First-principles data

| compound | system | theory | remark | result |
|---|---|---|---|---|
| hydroxylated α-Al2O3(0001) surface with 15.3 nm⁻² of bridging OH | reaction O-H* + O-AlH2(NEtMe2)* → (O)2AlH(NEtMe2)* + H2 (later ligand exchange; following O-H* + AlH3(NEtMe2) → O-AlH2(NEtMe2)* + H2; the grafted Al is bonded to one O and one OH of the surface), 1.37 nm² supercell | r²SCAN+rVV10 | - | highest occupied level of the slab (before the step, relative to vacuum) -5.55 eV; lowest unoccupied level of the slab (before the step, relative to vacuum) -0.52 eV; change in the cell's outward dipole (at the transition state, from the surface before the step) -0.02 e Å |
| Si(100)(2×1) with two H atoms per dimer (one on each Si) | etch step (*Si)SiI3 + I2(g) → *SiI + SiI4(g) (I2 breaking the last Si-Si back bond; once the site has reacted with 2 HI), 1.18 nm² surface cell | r²SCAN+rVV10 | its k-points omit Γ, so the gap may be too wide; may include the relief of strain in an etched pit | highest occupied level of the slab (after the step, with any gaseous product gone, relative to vacuum) -5.40 eV; lowest unoccupied level of the slab (after the step, with any gaseous product gone, relative to vacuum) -3.57 eV |
| hydroxylated (101) face of α-cristobalite (SiO2) bearing 4.9 Q³ silanols per nm² | etch step (*CH2)2(*O)SiF + HF(g) + H2O(g) → (*CH2)2SiF2 + *OH + H2O(g) (HF breaking the Si-O back bond, with H2O as the proton's relay; CH2 in place of two of the site's O neighbours), 1.63 nm² surface cell | r²SCAN+rVV10 | - | highest occupied level of the slab (before the step, relative to vacuum) -7.67 eV; lowest unoccupied level of the slab (before the step, relative to vacuum) -1.38 eV; highest occupied level of the slab (after the step, with any gaseous product gone, relative to vacuum) -7.82 eV; lowest unoccupied level of the slab (after the step, with any gaseous product gone, relative to vacuum) -1.48 eV |